Computed values

Calculations on ordered Cd0.5Zn0.5S0.5Se0.5 [P3m1] (+1.5% biaxial strain in the (11-20) plane) with MACE-MPA-0 (machine-learned potential) yield a mean atomic volume of 25.4 Å³/atom.
With LDA+SOC, we obtain for ZnBeSeTe [P3m1] an electron band mass of 0.19 mₑ.
With r2SCAN, we obtain for cubic perovskite CdKF3 (at 6 GPa) an electron band mass of 0.47 mₑ.
With PBEsol, we obtain for CoFe3 [P4/mmm] (-0.75% biaxial strain in the (001) plane) an out-of-plane strain normal to (001) of 0.883 %.